According to r2SCAN meta-GGA, intermetallic YFe4In (No. 216) has a heat of formation of -0.03 eV/atom.

According to r2SCAN meta-GGA, scandium iridium indium germanide (Sc3IrIn3Ge2) (No. 189) has a heat of formation of -0.68 eV/atom.

According to r2SCAN meta-GGA, niobium dioxyfluoride (NbO2F) (No. 2) has a heat of formation of -3.00 eV/atom.

At the r2SCAN meta-GGA level, sodium zinc pyrophosphate (Na2ZnP2O7) (No. 136) shows a heat of formation of -2.33 eV/atom.

According to r2SCAN meta-GGA, Pd4Zn3Al2 (C2/m) has a heat of formation of -0.66 eV/atom.

According to r2SCAN+U+rVV10, cesium magnesium vanadium iodide (CsMgVI6) (No. 5) has a heat of formation of -1.02 eV/atom.

According to r2SCAN+rVV10, intermetallic Ca5Sn2Bi6 (No. 55) has a heat of formation of -0.72 eV/atom.

At the r2SCAN+rVV10 level, Pu4C2Br5 (No. 12) shows a heat of formation of -1.39 eV/atom.

At the r2SCAN meta-GGA level, intermetallic RhAg3Zn4 (No. 123) shows a heat of formation of -0.16 eV/atom.

According to r2SCAN meta-GGA, platinum germanide (PtGe4) (No. 125) has a heat of formation of 0.02 eV/atom.

According to r2SCAN meta-GGA, ordered Ta0.5Nb0.5Fe (No. 225) has a heat of formation of 0.01 eV/atom.

At the r2SCAN meta-GGA level, Fe9Se8 (P4mm) shows a heat of formation of -0.35 eV/atom.

According to r2SCAN meta-GGA, intermetallic GdRh4Cd (No. 216) has a heat of formation of -0.42 eV/atom.

According to r2SCAN+rVV10, Rb6AtCl5 (C2/m) has a heat of formation of -2.13 eV/atom.

At the r2SCAN+rVV10 level, elpasolite Cs2NaScBr6 (No. 225) shows a heat of formation of -2.04 eV/atom.

According to r2SCAN meta-GGA, Bi3GaO6 (P21/c) has a heat of formation of -1.38 eV/atom.

According to r2SCAN+rVV10, Cs2KInAs2 (Ibam) has a heat of formation of -0.66 eV/atom.

According to r2SCAN+rVV10, CuIBr5 (No. 2) has a heat of formation of -0.14 eV/atom.

At the r2SCAN meta-GGA level, intermetallic ScRh5Al4 (No. 123) shows a heat of formation of -1.13 eV/atom.

According to r2SCAN meta-GGA, WNi5Rh6 (C2/m) has a heat of formation of -0.03 eV/atom.

At the r2SCAN meta-GGA level, intermetallic PdAgZn2 (No. 225) shows a heat of formation of -0.30 eV/atom.

At the r2SCAN meta-GGA level, cerium gadolinium phosphide (CeGd4P5) (No. 12) shows a heat of formation of -1.79 eV/atom.

According to r2SCAN meta-GGA, intermetallic SrGa2Al2 (No. 139) has a heat of formation of -0.37 eV/atom.

According to r2SCAN+rVV10, potassium indium tin bromide (KIn2Sn2Br7) (No. 44) has a heat of formation of -0.93 eV/atom.

According to r2SCAN meta-GGA, intermetallic Co6RhPt (No. 123) has a heat of formation of -0.04 eV/atom.

According to r2SCAN meta-GGA, intermetallic Hf4RhIr2 (No. 166) has a heat of formation of -0.88 eV/atom.

According to r2SCAN+rVV10, cesium rubidium tungsten sulfide (CsRbWS4) (No. 11) has a heat of formation of -1.19 eV/atom.

According to r2SCAN meta-GGA, silver molybdenum oxide (Ag2MoO5) (No. 15) has a heat of formation of -1.08 eV/atom.

At the r2SCAN+U level, Mg(VO)2(PO4)2 (No. 5) shows a heat of formation of -2.58 eV/atom.

According to r2SCAN+rVV10, FrHTe (Amm2) has a heat of formation of -0.68 eV/atom.

According to r2SCAN meta-GGA, intermetallic Sc4Mg3Ni (No. 123) has a heat of formation of -0.14 eV/atom.

According to r2SCAN+rVV10, C19H18N2O (No. 2) has a heat of formation of -0.06 eV/atom.